Simulation summary

[AM05] TiVPd₄ (C2/m, monoclinic): density of states within about 0.2 eV of the Fermi level = 0.910 states/eV per atom
[HSE06] Sc2NbMo3 (R-3m): density of states within about 0.2 eV of the Fermi level = 1.091 states/eV per atom, shear modulus (Hill average) = 40.30 GPa, Young's modulus (Hill average) = 111.5 GPa, elastic constant C11 = 224.2 GPa, elastic constant C12 = 140.3 GPa, elastic constant C13 = 118.1 GPa
[r²SCAN] D019 Ni₃In, at 12 GPa: density of states within about 0.2 eV of the Fermi level = 0.815 states/eV per atom, spin polarisation near the Fermi level = -63.62 %, largest spin moment on one atom = 0.307 μB
[OFR2] VAu (P4/mmm, tetragonal), -3% uniaxial strain along [001]: density of states within about 0.2 eV of the Fermi level = 1.293 states/eV per atom, mean Fermi velocity = 3.300 10⁵ m/s, energy relative to the unstrained cell = 3.645 meV/atom, uniaxial stress, positive in tension = -2.044 GPa